First-principles data

Task: estimate the HSE06 on r2SCAN geometries result for an O atom (neighbours Ga at 1.84 Å (which has 4 O), Ga at 1.89 Å (4 O), Ga at 1.95 Å (5 O); 2.71 Å from the defect) at an O vacancy (charge 0; the missing O was bonded to 3 Ga; nearest metals Ga at 1.5 Å, Ga at 1.8 Å, Ga at 2.4 Å, Ga at 2.9 Å and In at 3.6 Å) in amorphous indium-gallium oxide (1:5 In:Ga) (remark: such values missed their lab check; a learned potential made the glass).
Answer: NQCC C_Q for ¹⁷O 6.47 MHz and asymmetry η_Q of the quadrupole coupling tensor 0.37

Task: estimate the r²SCAN result for an O atom (bonded to 2 Ga and 1 Zn; 3.08 Å from the defect) at an O vacancy (charge +2; the missing O was bonded to 3 Ga and 1 Zn; nearest metals Ga at 1.9 Å, Ga at 2.3 Å, Zn at 2.5 Å, Ga at 2.8 Å and Ga at 3.0 Å) in amorphous Ga-Zn oxide (Ga:Zn = 5:1) (remark: such values missed their lab check; a learned potential made the glass; includes a lasting rearrangement of the glass).
Answer: NQCC C_Q for ¹⁷O 4.83 MHz and asymmetry η_Q of the quadrupole coupling tensor 0.59

Task: estimate the HSE06 on r2SCAN geometries result for an O atom (bonded to 2 In and 1 Zn at 1.96 to 2.14 Å) in In-Ga-Zn oxide (amorphous, 2:1:3 metal atomic ratio) (pristine structure from quench run 3) (remark: such values missed their lab check; a learned potential made the glass).
Answer: NQCC C_Q for ¹⁷O -3.72 MHz

Q: What does r²SCAN give for an O atom (bonded to 2 In and 2 Ga; to 2 In and 1 Ga without the defect; 3.32 Å from the defect) at an O vacancy with one H 3.4 Å away (charge -1; as H on metal; the missing O was bonded to 2 In, 1 Ga and 1 Zn; the metals nearest to the vacant site are In at 1.5 Å, In at 1.8 Å, In at 2.6 Å, In at 2.8 Å and Ga at 3.4 Å) in In-Ga-Zn oxide (amorphous, 2:3:1 metal atomic ratio) (remark: such values missed their lab check; a learned potential made the glass; metals trap two of the electrons, and in HSE06 such forms are almost never as stable as charge +1)?
A: The NQCC C_Q for ¹⁷O is -3.50 MHz and the asymmetry η_Q of the quadrupole coupling tensor is 0.48.

Q: What does r²SCAN give for an O atom (bonded to 3 In and 1 Ga at 1.99 to 2.20 Å) in amorphous indium-gallium oxide (1:2 In:Ga) (pristine structure from quench run 4) (remark: such values missed their lab check; a learned potential made the glass)?
A: The NQCC C_Q for ¹⁷O is -1.41 MHz and the asymmetry η_Q of the quadrupole coupling tensor is 0.78.

Task: estimate the LAK on r2SCAN geometries result for an O atom (bonded to 2 In and 2 Zn; 3.43 Å from the defect) at an O vacancy holding one H (charge +1; as H on metal; the missing O was bonded to 5 Zn; nearest metals Zn at 1.9 Å, Zn at 2.0 Å, Zn at 2.1 Å, Zn at 2.4 Å and Zn at 2.5 Å) in amorphous indium-zinc oxide (1:2 In:Zn) (remark: such values missed their lab check; a learned potential made the glass).
Answer: NQCC C_Q for ¹⁷O -2.12 MHz

Q: What does HSE06 on r2SCAN geometries give for an O atom (bonded to 1 Ga and 3 Zn; 2.31 Å from the defect) at interstitial H (charge -1; as H on metal; nearest metals Ga at 1.5 Å, Zn at 2.1 Å, Ga at 2.7 Å, Zn at 2.9 Å and Ga at 3.1 Å) in amorphous Ga-Zn oxide (Ga:Zn = 1:1) (remark: such values missed their lab check; a learned potential made the glass; usually not the lowest form at this charge)?
A: The NQCC C_Q for ¹⁷O is -2.49 MHz.

Task: estimate the LAK on r2SCAN geometries result for an O atom (bonded to 4 Zn; 2.86 Å from the defect) at an O vacancy holding one H (charge +1; as H on metal; the missing O was bonded to 2 In and 2 Zn; nearest metals Zn at 2.0 Å, In at 2.2 Å, Zn at 2.3 Å, In at 2.4 Å and In at 2.8 Å) in amorphous indium-zinc oxide (1:5 In:Zn) (remark: such values missed their lab check; a learned potential made the glass; the sign means little, as η is near 1).
Answer: NQCC C_Q for ¹⁷O -2.16 MHz